a-HfO2/a-Al2O3 interface with a nearby oxygen vacancy (0.5 Å into the amorphous Al2O3 from interface 2, at a site bonded to 2 Al + 1 Hf) was studied in TASK (remark: one site in one model; shallow levels aren't counted; a nearby site is lower; a lower state of another sort isn't counted; a lower structure may be missing), where its stable charge state at the a-HfO2 VBM equals 2 e and its charge state of lowest formation energy at the conduction band minimum of amorphous HfO2 equals -2 e.